DFT results

SbAs3Se6 (P21/m, #11), Se(Sb) center by HSE06 => (+/-) thermodynamic transition level above the valence band edge 0.20 eV, (+/-) thermodynamic transition level below the conduction band edge 0.74 eV